Simulation summary

r²SCAN+rVV10 predicts that the reaction Hf(MeCp)2Me2 → C14H19Hf* + H* (by C-H scission; Hf(MeCp)2Me2 = dimethylbis(methylcyclopentadienyl)hafnium) at a full inhibitor layer of aniline (bound by aniline → C6H6N* + ½ H2; 2.7 per nm²) on bare W(110) (1.48 nm² cell) (remark: not checked against measurements) has an energy of the transition state with respect to the separated reactants of 0.49 eV, an activation barrier from the adsorbed state of 1.37 eV, an inhibitor-induced shift in transition-state energy (inhibited minus uninhibited surface, each at its best site) of 3.08 eV and a ΔE, separated reactants → adsorbed products of -0.39 eV.
HSE06-D3(BJ)//r²SCAN+rVV10 predicts that the reaction O-H* + HfCp(NMe2)3 → O-Hf(C5H5)(NMe2)2* + HNMe2 (HfCp(NMe2)3 = (cyclopentadienyl)tris(dimethylamido)hafnium) at a full inhibitor layer of octylphosphonic acid (bound by OctPO3H2 + OH* → PC8H17O3* + H* + H2O; 5.0 per nm²), less one molecule per cell, on a-HfO2 with an OH site density of 6.7 sites/nm² (1.19 nm² supercell) (remark: not checked against measurements; from a constrained structure, not a true saddle; one patch of a glass that a learned potential made; the reference layer relaxed to a lower form) has an energy of the transition state with respect to the separated reactants of 7.00 eV, an activation barrier from the adsorbed state of 7.74 eV and an inhibitor-induced shift in transition-state energy (inhibited minus uninhibited surface, each at its best site) of 8.74 eV.
optB88-vdW//r²SCAN+rVV10 gives the reaction [C6H17N2Si]* + Ru(acac)3 → acac* + [C6H17N2Si]Ru(acac)2* (Ru(acac)3 = tris(acetylacetonato)ruthenium) at a full inhibitor layer of bis(dimethylamino)dimethylsilane (bound by SiMe2(NMe2)2 → SiC6H17N2* + ½ H2; 1.9 per nm²) on clean (0001) surface of ruthenium (1.57 nm² supercell) (remark: not checked against measurements; from a constrained structure, not a true saddle) an energy of the transition state with respect to the separated reactants of 2.16 eV and an activation barrier from the adsorbed state of 3.59 eV.
r²SCAN+rVV10 predicts that the reaction RuCpEt(CO)2 → Ru(C5H5)Et(CO)* + CO* (RuCpEt(CO)2 = dicarbonyl(cyclopentadienyl)(ethyl)ruthenium) at a full inhibitor layer of butanethiol (bound by BuSH → C4H9S* + ½ H2; 6.1 per nm²) on bare Cu(111) (1.48 nm² cell) (remark: not checked against measurements; a surface atom is drawn up, over an unknown barrier; from a constrained structure, not a true saddle; its electronic state is in doubt) has an energy of the transition state with respect to the separated reactants of 3.64 eV, an activation barrier from the adsorbed state of 4.02 eV and an inhibitor-induced shift in transition-state energy (inhibited minus uninhibited surface, each at its best site) of 4.35 eV.
r²SCAN+rVV10 gives the reaction O-[C6H11]* + Hf(NMe2)4 → O-Hf(NMe2)3* + [C6H11]NMe2 (Hf(NMe2)4 = tetrakis(dimethylamido)hafnium) at a full inhibitor layer of 3-hexyne (bound by hexyne + H* → C6H11*; 3.1 per nm²) on TiN(111) covered by a complete O layer continuing the N sublattice, with H on one third of the O atoms (1.62 nm² supercell) (remark: not checked against measurements; from a constrained structure, not a true saddle; other bonds change too) an energy of the transition state with respect to the separated reactants of 5.36 eV and an activation barrier from the adsorbed state of 6.06 eV.